{"compound": "zinc blende GaP", "space_group": "F-43m", "system": "B incorporated on the P sublattice, defect charge of -2", "method": "r2SCAN meta-GGA", "nearest-neighbor B–Ga distance (4 Ga atoms) [angstrom]": 2.07, "B–Ga bond-stretching force constant (4 nearest Ga neighbours) [eV/Å²]": 8.5}
{"compound": "Lu-doped wurtzite AlN with Lu on 8.33% of cation sites", "system": "(0001)-oriented film at +2% biaxial strain, single Al44Lu4N48 special quasirandom structure, monodomain", "method": "DFT (PBEsol)", "remark": "not checked against measurements", "piezoelectric tensor element e33 [C/m²]": 2.27, "piezoelectric tensor element e31 [C/m²]": -0.60, "piezoelectric tensor element e15 [C/m²]": -0.20, "effective piezoelectric stress coefficient e31,f of a clamped film [C/m²]": -1.60}
{"compound": "Cl_i in a-Ga2O3", "system": "EF − E_CBM = 0, Δμ = 0 with respect to ½Cl2", "method": "HSE06 (relaxed in HSE06)", "remark": "a learned potential made the glass; not checked against measurements", "formation energy standard deviation among defect sites, charge -1 [eV]": 0.31}
{"compound": "GaMe3 adsorbed on Si(111), with one Cl on each top Si atom", "system": "undissociated, 0.87 molecules/nm²", "method": "r2SCAN+rVV10", "closest nonbonded contact between adsorbate Ga and surface Cl [angstrom]": 3.64}